First-principles data

| crystal | symmetry | system | method | result | measured |
|---|---|---|---|---|---|
| rhombohedral ZrTiN₂ | R3̄m | - | r2SCAN meta-GGA | Allen-Dynes logarithmic average frequency ωln calculated with the r2SCAN functional 29.8 meV; λL (clean limit, r2SCAN) 36 nm; r2SCAN superconducting coherence length in the clean limit 45 nm; relative width of the superconducting gap distribution on the Fermi surface (r2SCAN functional) 37 %; λ⟨ω²⟩ (r2SCAN) 1174 meV² | - |
| Bi5Ga4O11 | Pmc21 | wavelength: 555, thickness: 200 | r2SCAN meta-GGA | reflectance contrast between polarisations at 555 nm 14 points | - |
| hexagonal KMgAsO₄ | P6₃ | - | r2SCAN meta-GGA | calculated lowest direct bandgap 4.59 eV | - |
| triclinic BaGe₂Te₅ | P1 | - | r²SCAN+rVV10 | density 5.53 g/cm³; formation energy ΔEcp relative to the most competing phases 44 meV per atom; E_coh per atom 3.39 eV atom⁻¹ | - |
| CdBe3Se4 | I-42m | (102) surface | r2SCAN meta-GGA | ionization potential (IP) 6.16 eV | - |
| spinel ZnGa2O4 | Fd-3m | carriers: electrons | a model fitted to full electron-phonon transport (PBEsol, on bands fitted to HSE06's) | maximum n-type power factor (direction-averaged, from a model fitted to full matrix elements) 5.7 μW/(cm K²) | - |
| cubic perovskite KBiO3 | Pm-3m | - | r2SCAN meta-GGA | net spin moment 0.00 μB per atom | - |
| Zr2Nb3MoB12 | P6/mmm | spin-orbit: if heavy | r2SCAN meta-GGA | Allen-Dynes logarithmic average frequency ωln (r2SCAN, any SOC correction included) 24.3 meV; clean-limit London penetration depth (r2SCAN, with any spin-orbit correction) 48 nm; r2SCAN superconducting coherence length in the clean limit, including any spin-orbit correction 43 nm; superconducting gap variation across the Fermi surface (r2SCAN, SOC-corrected where applicable) 54 %; product λ⟨ω²⟩ of EPC constant and mean square phonon frequency in r2SCAN, with any SOC correction 1282 meV² | - |
| SrBiTiNbO6 | F-43m | - | r²SCAN, from the optical spectrum | Drude plasma frequency 4.21 eV | - |
| tetragonal W₂Al | I4/mmm | - | r2SCAN meta-GGA | formation enthalpy 0.01 eV atom⁻¹ | - |
| orthorhombic RuIr₃O₈ | Immm | - | r2SCAN meta-GGA | net spin moment 0.04 μB per atom | - |
| cinnabar-type HgSe | - | - | HSE06 hybrid DFT | calculated band gap Eg 1.47 eV | HgSe (F-43m): band gap = 0.0 eV (zero-gap material) |
| AlSb | F-43m | temperature: 600, bands: hse06, carriers: electrons, doping: 19 | strained cells' levels (r²SCAN, without spin-orbit coupling) | conduction-band deformation potential 2.3 eV | - |
| Sc3TiB8 | Cmmm | - | r2SCAN meta-GGA | density 3.75 g/cm³; formation energy ΔEcp relative to the most competing phases 146 meV per atom; E_coh per atom 6.33 eV atom⁻¹; electronic DOS g(EF) 0.29 per eV per atom | - |
| cubic CaCu₃O₄ | Pm3̄n | - | r²SCAN+U with independent particles and r²SCAN+U's gap | high-frequency dielectric constant ε∞ in the independent-particle approximation 7.52; α(589 nm) 23.94 per μm | - |
| (0001)-oriented trigonal LiGaSi₂SeS surface | P3̄m1 | - | r²SCAN+rVV10 | ionization potential (IP) 5.34 eV | - |